Calculated properties

Q: What does MACE-MPA-0 (machine-learned potential) give for monoclinic NbTaCSe2 (C2/m, monoclinic) (remark: doubtful: it includes the strain energy of another functional's geometry)?
A: The ΔE_mix vs. R-3m Nb2CSe2 and R-3m Ta2CSe2 is -4.678 meV per atom.